Relaxed structures from a DFT study of a C vacancy near the interface of SiO2 on 4H-SiC(1-100)

They can include metastable forms and reference structures, such as a clean host or a free molecule. Learned potentials proposed many of the starting structures, and made any amorphous part.

A periodic cell (C159H8O138Si224, charge -1, net moment 1 μB), relaxed in HSE06:
529
Lattice="12.3112 10.0772 0 -12.3112 10.0772 0 -0.1149 0.7693 25.09" pbc="T T T"
Si -4.682 5.167 0.203
Si 4.531 5.28 0.184
C -4.542 7.071 0.213
C 7.768 7.074 0.204
C -7.697 7.193 0.165
C 4.612 7.194 0.164
H -9.266 10.031 0.188
H 3.043 10.028 0.189
Si -4.686 15.245 0.19
Si 4.535 15.356 0.185
C 1.498 17.263 0.248
Si 1.485 5.293 0.334
C 1.497 7.183 0.257
Si 1.488 15.372 0.321
Si -1.558 5.145 0.374
C -1.564 7.037 0.383
Si -1.557 15.223 0.356
C -1.564 17.116 0.371
Si 3.034 2.786 1.135
C -3.155 4.542 1.145
Si -9.247 7.763 1.142
Si -6.14 7.77 1.069
Si 3.064 7.762 1.146
Si 6.171 7.772 1.064
Si 3.032 12.863 1.134
C -3.157 14.618 1.123
C -6.235 14.655 1.055
C 6.079 14.655 1.065
Si -0.01 2.649 1.174
Si -3.121 2.698 1.243
C -0.005 4.536 1.191
C 3.041 4.679 1.198
Si -3.092 7.756 1.216
Si -0.025 7.759 1.2
Si 9.219 7.758 1.205
C -9.26 9.631 1.21
C -0.07 9.636 1.21
C 3.05 9.63 1.212
C -6.136 9.654 1.177
C -3.113 9.65 1.198
C 6.173 9.656 1.174
C 9.198 9.655 1.193
Si -0.01 12.725 1.167
Si -6.208 12.769 1.151
Si -3.121 12.773 1.235
Si 6.101 12.769 1.154
C -0.003 14.612 1.17
C 3.042 14.757 1.189
Si -0.025 17.838 1.19
C -0.07 19.717 1.206
C 1.536 2.088 2.04
Si -7.711 10.281 2.037
Si 4.598 10.281 2.036
C -7.753 12.18 2.014
C 1.535 12.164 2.037
C 4.555 12.18 2.014
C -1.562 2.082 2.082
Si -10.805 10.272 2.054
Si -4.639 10.267 2.106
Si -1.582 10.262 2.11
Si 1.506 10.271 2.056
Si 7.67 10.269 2.102
Si 10.729 10.265 2.107
C -4.671 12.163 2.076
C -1.562 12.155 2.074
C 7.638 12.165 2.078
Si -6.199 5.218 2.888
Si -3.128 5.213 2.931
Si 6.114 5.218 2.877
C -6.158 7.117 2.865
C 3.061 7.138 2.93
C 6.153 7.118 2.857
Si -3.13 15.289 2.906
Si -0.022 15.277 2.941
C -3.1 17.187 2.949
C -0.021 17.179 2.943
C 3.059 17.217 2.926
Si -0.022 5.201 2.963
Si 3.054 5.251 2.963
C -3.099 7.107 2.962
C -0.02 7.101 2.955
Si 3.049 15.329 2.954
Si -1.564 2.706 3.842
Si 1.52 2.707 3.825
C -4.666 4.596 3.811
C -1.579 4.592 3.825
C 4.595 4.602 3.815
Si -4.643 7.737 3.824
Si -1.559 7.732 3.849
Si 1.519 7.747 3.835
Si 7.669 7.738 3.814
Si -7.705 7.753 3.793
Si 4.611 7.753 3.792
C -10.806 9.636 3.828
C -7.71 9.642 3.814
C 1.505 9.634 3.831
C 4.6 9.642 3.813
Si -7.731 12.788 3.808
Si -4.65 12.787 3.836
Si -1.564 12.781 3.835
Si 1.513 12.785 3.822
Si 4.571 12.788 3.808
Si 7.654 12.786 3.837
C -4.667 14.674 3.788
C -1.582 14.667 3.782
C 1.517 14.675 3.832
C 4.585 14.679 3.814
Si -1.56 17.81 3.837
Si 1.515 17.823 3.831
C 1.519 4.596 3.851
C -4.636 9.624 3.858
C -1.57 9.619 3.863
C 7.673 9.627 3.852
C 10.741 9.623 3.857
Si -0.027 0.184 4.728
C -0.024 2.082 4.712
Si -9.259 10.261 4.706
Si -6.18 10.267 4.717
Si -3.1 10.263 4.745
Si -0.028 10.263 4.731
Si 3.051 10.262 4.707
Si 6.129 10.266 4.714
Si 9.209 10.266 4.735
C -9.26 12.157 4.703
C -6.189 12.16 4.696
C -3.102 12.158 4.72
C -0.028 12.155 4.708
C 3.044 12.158 4.704
C 6.114 12.159 4.694
C 9.204 12.162 4.717
Si -4.655 5.228 5.594
Si -1.571 5.227 5.604
Si 1.514 5.227 5.625
Si 4.605 5.228 5.595
C -7.715 7.125 5.578
C -4.642 7.119 5.596
C -1.562 7.116 5.617
C 1.517 7.121 5.615
C 4.606 7.125 5.577
C 7.672 7.123 5.584
Si -4.642 15.306 5.573
Si -1.576 15.297 5.555
Si 1.494 15.301 5.611
Si 4.578 15.305 5.594
C -1.566 17.192 5.599
C 1.508 17.197 5.607
C -3.106 14.678 6.426
C -0.052 14.665 6.438
Si -0.031 2.706 6.486
C -3.107 4.596 6.483
C -0.038 4.596 6.499
C 3.065 4.595 6.497
Si -6.179 7.747 6.478
Si -3.101 7.747 6.497
Si -0.028 7.746 6.51
Si 3.065 7.742 6.487
Si 6.144 7.746 6.475
C -9.263 9.63 6.481
C -6.174 9.634 6.484
C -3.092 9.633 6.51
C -0.03 9.632 6.503
C 3.048 9.631 6.482
C 6.135 9.634 6.482
C 9.217 9.646 6.497
Si -9.26 12.781 6.474
Si -6.169 12.784 6.466
Si -3.084 12.795 6.499
Si -0.047 12.787 6.487
Si 3.03 12.783 6.478
Si 6.12 12.783 6.462
Si 9.21 12.784 6.493
C -6.168 14.672 6.469
C 3.034 14.673 6.497
C 6.113 14.67 6.466
Si -3.101 17.836 6.481
Si -0.039 17.811 6.508
Si 3.051 17.817 6.486
C -0.031 19.706 6.497
C -7.712 12.155 7.322
C 4.583 12.156 7.324
C 7.663 12.161 7.349
C -1.558 2.09 7.393
C 1.502 2.078 7.354
Si -10.805 10.258 7.376
Si -7.718 10.26 7.354
Si -4.63 10.27 7.375
Si -1.557 10.284 7.41
Si 1.505 10.264 7.379
Si 4.59 10.261 7.355
Si 7.675 10.267 7.371
Si 10.754 10.267 7.398
C -4.631 12.162 7.355
C -1.558 12.178 7.421
C 1.487 12.157 7.361
C -6.172 7.117 8.244
C 6.16 7.117 8.243
Si -6.101 15.303 8.239
Si -0.315 15.269 8.217
Si 6.098 15.304 8.233
Si -2.891 15.376 8.183
C -3.101 17.253 8.249
Si -3.107 5.229 8.262
Si -0.042 5.225 8.281
Si 3.085 5.221 8.281
C -3.1 7.12 8.269
C -0.034 7.115 8.29
C 3.072 7.114 8.27
Si 2.973 15.299 8.284
C -0.06 17.19 8.282
C 3.046 17.192 8.269
Si 1.497 2.696 9.121
C -4.669 4.597 9.09
C 1.506 4.586 9.142
Si -7.699 7.728 9.138
Si 4.634 7.728 9.139
Si -4.636 7.751 9.148
Si 7.686 7.756 9.145
C -7.711 9.615 9.117
C -4.619 9.635 9.142
C 4.599 9.615 9.117
C 7.682 9.644 9.142
Si -7.694 12.783 9.073
Si -4.593 12.801 9.123
Si 1.457 12.78 9.134
Si 4.579 12.785 9.075
Si 7.66 12.787 9.116
C -4.5 14.687 9.092
C 1.349 14.666 9.143
Si 1.489 17.803 9.147
Si -1.556 2.713 9.182
C -1.582 4.604 9.207
C 4.66 4.595 9.159
Si -1.578 7.749 9.184
Si 1.52 7.738 9.151
C -10.812 9.623 9.152
C -1.546 9.634 9.18
C 1.505 9.619 9.153
C 10.759 9.648 9.178
C 4.566 14.673 9.159
Si -1.581 17.828 9.19
Si -1.493 12.878 9.275
C -9.245 12.123 9.899
C 3.044 12.127 9.903
C -6.174 12.154 9.941
C 6.104 12.152 9.945
Si -9.25 10.223 9.998
Si 3.058 10.228 10.001
Si -6.171 10.269 9.982
Si -3.079 10.287 10.048
Si 6.13 10.269 9.984
Si 9.22 10.279 10.041
C -3.092 12.168 10.045
C 9.195 12.163 10.012
C -0.007 2.099 10.101
Si -0.015 10.258 10.096
Si -0.021 20.347 10.082
C 0.021 12.137 10.155
Si -4.669 5.235 10.835
Si 1.49 5.231 10.908
C -7.65 7.11 10.921
C -4.632 7.133 10.93
C 1.522 7.12 10.928
C 4.675 7.11 10.923
C 7.695 7.137 10.927
Si -4.598 15.311 10.854
Si 1.434 15.301 10.914
C 1.508 17.194 10.926
Si 4.672 5.216 10.968
Si -1.595 5.254 11.012
C -1.6 7.145 10.989
Si 4.628 15.293 10.97
C -1.597 17.202 10.992
Si -1.614 15.238 11.08
Si -9.267 12.773 11.595
Si 3.026 12.773 11.602
C 3.045 4.584 11.724
C -6.17 9.677 11.747
C 6.143 9.677 11.748
Si -6.227 12.752 11.693
Si 6.066 12.753 11.695
C 3.013 14.661 11.728
C -3.196 4.564 11.773
Si 3.118 7.691 11.763
Si -6.139 7.804 11.819
Si -0.029 7.752 11.808
Si 6.189 7.802 11.816
C -9.236 9.563 11.78
C 3.079 9.563 11.783
C -3.085 9.693 11.835
C 9.226 9.696 11.828
Si -3.091 12.781 11.818
Si 9.21 12.763 11.782
C -6.087 14.624 11.833
C 6.199 14.626 11.84
Si -0.039 17.823 11.805
Si 3.101 17.765 11.759
Si -0.008 2.748 11.913
C -0.044 4.643 11.916
Si -3.137 7.82 11.865
C -0.015 9.608 11.892
C -3.198 14.658 11.906
Si -3.12 17.888 11.862
C -0.018 19.697 11.878
Si 0.001 12.823 11.952
C -0.022 14.713 11.998
C 1.621 2.046 12.64
Si -7.717 10.278 12.631
Si 4.596 10.277 12.633
C -7.789 12.168 12.572
C -4.709 12.192 12.637
C 4.517 12.166 12.572
C 7.603 12.199 12.62
C -1.573 2.087 12.701
Si -10.74 10.216 12.674
Si 1.576 10.213 12.685
Si -4.66 10.332 12.658
Si 7.653 10.332 12.653
C 1.625 12.114 12.667
C -1.567 12.154 12.73
Si -1.545 10.286 12.791
Si 10.764 10.29 12.78
O -3.624 4.942 13.125
O 3.281 6.918 13.217
O -3.666 15.014 13.247
O 3.282 16.996 13.212
O -0.079 7.088 13.307
O -0.055 17.184 13.316
Si 2.987 5.328 13.427
O -5.927 7.505 13.45
O 6.392 7.504 13.447
Si 2.981 15.408 13.436
O -3.342 7.563 13.496
Si -5.204 14.505 13.529
Si 7.146 14.522 13.498
O -3.332 17.649 13.496
Si 0.08 5.495 13.603
Si 0.103 15.591 13.642
H -1.64 2.478 13.725
H -1.631 12.537 13.757
O 2.13 2.51 13.924
O 2.14 12.588 13.945
O -5.05 12.889 13.873
O 7.31 12.912 13.858
H -7.679 9.83 14.038
H 4.636 9.829 14.04
Si -8.542 12.85 14.106
Si 3.776 12.853 14.108
O 1.563 5.237 14.172
O -10.578 9.717 14.209
O -4.703 9.724 14.174
O 1.743 9.7 14.216
O 7.611 9.729 14.17
O 1.585 15.343 14.234
O 3.986 4.396 14.31
Si -4.654 8.1 14.319
Si 7.663 8.102 14.313
O 4.011 14.478 14.296
O -1.488 9.819 14.367
O 10.821 9.841 14.362
O -5.679 5.116 14.84
O -0.917 5.078 14.804
O -5.781 15.168 14.848
O -0.904 15.204 14.846
O -8.1 12.174 15.481
O 4.221 12.17 15.478
Si 1.774 9 15.663
O 2.792 17.823 15.742
Si 1.763 19.081 15.651
O 2.804 7.74 15.753
O -4.646 7.832 15.916
O 7.652 7.832 15.91
Si -1.116 9.419 15.892
Si -1.129 19.495 15.885
O 0.247 8.536 15.97
O 0.237 18.615 15.956
Si -0.969 4.678 16.367
O -7.23 6.415 16.45
Si -0.951 14.777 16.397
Si -6.216 15.229 16.389
Si 6.112 15.242 16.362
O -1.291 3.095 16.456
O 5.083 6.412 16.512
O -1.274 13.192 16.47
O -2.342 8.686 16.618
O -2.356 18.753 16.602
O -10.023 10.099 16.739
O 2.3 10.1 16.744
Si -8.322 7.528 16.823
O -0.792 10.71 16.789
O 11.502 10.695 16.805
Si 3.989 7.53 16.85
Si -8.113 12.915 16.918
Si 4.214 12.918 16.91
O -6.833 13.868 17.009
O 5.495 13.873 16.959
O 2.948 3.844 17.099
O 0.452 4.921 17.141
O -2.174 5.447 17.1
O -7.683 9.024 17.084
O 4.633 9.024 17.107
O 2.968 13.925 17.107
O -2.149 15.539 17.146
O -4.874 5.272 17.229
Si -3.799 8.357 17.231
Si 8.5 8.355 17.224
O 0.473 15.009 17.17
O -4.848 15.321 17.19
Si -0.62 2.033 17.473
Si -0.604 12.119 17.474
O 0.928 2.419 17.723
Si -8.718 10.146 17.707
Si 3.601 10.155 17.717
O 0.945 12.5 17.728
Si 1.53 3.918 17.843
O -8.131 11.641 17.922
O 4.2 11.648 17.921
Si 1.55 13.997 17.854
Si -3.513 5.534 18.001
O -4.528 9.637 17.967
O 7.781 9.641 17.961
Si -3.515 15.609 18.002
O 3.239 7.124 18.233
O 3.266 17.183 18.215
O -3.638 7.141 18.328
O -3.667 17.216 18.322
O -1.283 2.148 18.933
O -1.271 12.217 18.934
O -3.447 4.37 19.147
O -3.463 14.447 19.15
O -9.117 9.596 19.179
O 3.193 9.617 19.192
O 1.806 4.327 19.38
O 1.83 14.398 19.391
Si -4.302 10.206 19.503
Si 8.012 10.207 19.497
Si -8.973 8.021 19.55
Si 3.329 8.041 19.565
O -2.733 9.796 19.647
O 9.581 9.793 19.636
O -4.435 11.866 19.788
O 7.882 11.868 19.782
O -7.5 7.776 20.154
O 4.806 7.789 20.155
Si -3.772 13.334 20.316
Si 8.544 13.335 20.314
O -0.617 8.182 20.374
O -0.614 18.254 20.365
Si -1.041 2.176 20.533
O 2.079 7.648 20.48
O -5.31 9.318 20.469
O 7.003 9.322 20.466
Si -1.039 12.255 20.534
O 2.083 17.705 20.459
Si -1.647 9.39 20.767
Si -1.644 19.463 20.756
Si 1.203 4.349 20.877
Si 1.212 14.422 20.882
O 0.183 3.103 21.018
O 0.187 13.18 21.019
O -2.418 2.808 21.092
O 0.403 5.756 21.055
Si 0.614 7.364 21.084
Si -6.211 8.074 21.074
Si 6.1 8.08 21.071
O -0.793 10.741 21.062
O 11.521 10.737 21.051
O -2.417 12.889 21.086
O 0.408 15.828 21.057
Si 0.619 17.436 21.074
O 6.92 6.687 21.246
O -5.387 6.685 21.257
O -4.543 14.267 21.438
O 7.774 14.269 21.435
O 2.424 4.152 21.957
O -2.635 8.979 21.968
O 9.678 8.979 21.957
O 2.435 14.222 21.958
Si -4.519 5.653 22.174
Si -4.525 15.733 22.165
O -3.08 6.432 22.36
O -3.086 16.511 22.352
O -6.83 8.358 22.531
O 5.483 8.36 22.531
O 0.63 7.897 22.595
O 0.639 17.983 22.58
Si -2.94 7.891 23.087
O -9.372 8.985 23.137
O 2.937 8.98 23.139
Si -2.941 17.97 23.078
Si 2.737 4.514 23.506
Si 2.749 14.589 23.504
Si -7.834 8.938 23.63
Si 4.476 8.938 23.63
O -4.995 5.472 23.726
Si 1.41 8.794 23.668
O -11.548 10.306 23.7
O 0.764 10.301 23.704
O -5.009 15.555 23.714
Si 1.411 18.876 23.661
O 4.085 5.426 23.764
O -7.336 10.498 23.758
O 4.973 10.499 23.756
O 4.1 15.496 23.764
O 1.454 5.423 23.925
O -4.311 8.235 23.928
O 8 8.241 23.919
O -1.816 10.943 23.916
O -4.66 10.974 23.883
O 7.65 10.983 23.881
O 10.495 10.953 23.912
O 1.469 15.508 23.911
H -1.62 15.585 24.033
H -1.622 5.5 24.053
O -1.667 8.112 24.068
O -1.666 18.192 24.056
Si -0.327 1.04 24.584
O 2.86 3.269 24.578
Si -0.327 11.112 24.586
Si -6.133 11.195 24.578
Si 6.176 11.198 24.575
Si -3.238 11.281 24.625
Si 9.073 11.289 24.623
O 2.861 13.345 24.577
O -0.089 2.656 24.784
O -0.088 12.727 24.779
O -6.346 12.802 24.764
O 5.962 12.805 24.765
O -3.229 12.901 24.826
O 9.084 12.909 24.831
